According to PBE, Mn substituting for Si (MnSi) (site 2 of 5) in rhombohedral ordered Si0.5Ge0.3Sn0.2 (R3m) (20% Mn-doped) has an average nearest-neighbor distance at the 4-coordinate dopant site of 2.365 Å and a ΔV/V (per-atom volumes) of -12.58 %.